Compound & Symmetry & Case & Method & Calculated direct band gap [eV] \\
\hline
In2LaO6Sc & R-3, no. 148 & uniaxial [11-20] strain of +1.6% & r2SCAN+rVV10 & 3.367 \\